First-principles data

EV93 predicts that niobium vanadium sulfide (NbVS₄) (C2/m) has a magnetic moment per atom of 0.30 μ_B/atom.
r2SCAN predicts that intermetallic MnPt₄Ni₅ (P4/m) has a magnetic moment per atom of 0.96 μ_B/atom.
r2SCAN predicts that intermetallic Mn₂FePtNi₄ (P1̄) (remark: doubtful: it relaxed to a cell whose proportions differ from the given one's by over 8%) has a magnetic moment per atom of 1.75 μ_B/atom.
LDA predicts that uranium copper phosphide (UCu₂P₂) (P3̄m1) has a magnetic moment per atom of 0.40 μ_B/atom.
r2SCAN gives a (110)-oriented intermetallic Hf₅Mn₄Ru surface (P4/mmm) (film thickness 6.7 Å) a magnetic moment per atom of 1.00 μ_B/atom.
HSE12s predicts that a (001)-oriented Fe₂GeO₅ surface (Cmcm) (film thickness 14.2 Å) has a magnetic moment per atom of 1.08 μ_B/atom.
PBEsol gives iron aluminum boride (Fe₃Al₂B₂) (Cmmm) a magnetic moment per atom of 0.28 μ_B/atom.
HSE06 predicts that a (001) slab of platinum nickel phosphide (Pt₆Ni₅P) (Immm) (film thickness 11.5 Å) has a magnetic moment per atom of 0.66 μ_B/atom.
PBEsol+U predicts that a (112̄0) slab of silver copper fluoride (AgCuF₆) (R3̄) (film thickness 7.9 Å) has a magnetic moment per atom of 0.00 μ_B/atom.
PBEsol gives the (110) surface of Fe2Co5Ni2Si (P4/mmm) (6.9 Å film) a magnetic moment per atom of 1.31 μ_B/atom.
optPBE-vdW gives copper manganese selenide (Cu₄MnSe₄) (I4̄2m) a magnetic moment per atom of 0.33 μ_B/atom.
MS0 predicts that VTiNb₂S₆O₂ (C2/m) has a magnetic moment per atom of 0.19 μ_B/atom.
HSE06 predicts that D019 PtCo₃ (P6₃/mmc) has a magnetic moment per atom of 1.55 μ_B/atom.
r2SCAN gives a (101)-oriented MnK₂Cl₄Br₂ surface (I4/mmm) (film thickness 17.0 Å) a magnetic moment per atom of 0.33 μ_B/atom.
HSE06 gives cesium nickel iodide (CsNiI₃) (P6₃/mmc) (remark: not the ground state) a magnetic moment per atom of 0.40 μ_B/atom.
r2SCAN predicts that Eu₂PBr (R3̄m) has a magnetic moment per atom of 3.49 μ_B/atom.
PBEsol predicts that intermetallic Fe₂Ru₄MgGa (P4/mmm) has a magnetic moment per atom of 0.67 μ_B/atom.
PBEsol predicts that a (110)-oriented rocksalt NpSe surface (film thickness 10.1 Å) has a magnetic moment per atom of 2.23 μ_B/atom.
rMS-RPBEl predicts that cobalt indium telluride (CoIn₂Te₄) (C2) has a magnetic moment per atom of 0.42 μ_B/atom.
LDA gives intermetallic CoPdNi₄ (C2/m) a magnetic moment per atom of 0.76 μ_B/atom.
HSE06 gives calcium ruthenium oxide (Ca₂Ru₃O₈) (C2/m) a magnetic moment per atom of 0.31 μ_B/atom.
LDA predicts that a (100)-oriented intermetallic Ni₂AuCu surface (I4̄m2) (film thickness 5.5 Å) (remark: doubtful) has a magnetic moment per atom of 0.21 μ_B/atom.
PBEsol predicts that Mn2Pd3Ag4Au2 (C2/m) has a magnetic moment per atom of 0.78 μ_B/atom.
r2SCAN predicts that strontium nickel oxide (Sr₂NiO₄) (I4/mmm) has a magnetic moment per atom of 0.09 μ_B/atom.
HSE06 predicts that a (101̄0)-oriented film of cesium vanadium molybdenum oxide (CsVMo₂O₈) (approx. thickness 15 Å, Cr instead of the outermost Mo) has a magnetic moment per atom of 0.17 μ_B/atom.
r2SCAN gives intermetallic VCrFe₂ (F4̄3m) (remark: doubtful) a magnetic moment per atom of 0.73 μ_B/atom.
HSE06 predicts that magnesium manganese selenide (MgMnSe₂) (P4̄m2) has a magnetic moment per atom of 1.25 μ_B/atom.
HSE06 predicts that the (100) surface of NaCoF3 (Pnma) (5.6 Å film) (remark: not the ground state) has a magnetic moment per atom of 0.60 μ_B/atom.
HSE06 predicts that a (100)-oriented intermetallic IrCo₇Ni₂ surface (C2/m) (film thickness 12.5 Å) has a magnetic moment per atom of 1.61 μ_B/atom.
r2SCAN gives the (100) surface of FePt4Ni3 (I4/mmm) (3.8 Å film) a magnetic moment per atom of 1.01 μ_B/atom.
HISS predicts that intermetallic ScHfRhCo (F4̄3m) has a magnetic moment per atom of 0.25 μ_B/atom.
PBEsol predicts that a (100)-oriented intermetallic WFePt₂ surface (I4/mmm) (film thickness 5.7 Å) has a magnetic moment per atom of 0.71 μ_B/atom.